LDA predicts that SnTi2 in P6_3/mmc has a ΔEf of -0.43 eV atom⁻¹.

r2SCAN gives MgTi3N in Pm-3m (on the lattice of MgZr3N) an average nearest-neighbour interatomic distance of 2.447 Å and an average distance from the Ti site to its 2 nearest neighbors of 2.259 Å.

MACE-MPA-0 (machine-learned potential) predicts that PbSn2Pt3 in R32 has an average volume per atom of 21.6 Å³ per atom.

r²SCAN+SOC gives Sn2CuAu2Ni in Immm a DOS near EF (about ±0.2 eV) of 0.411 states/eV per atom.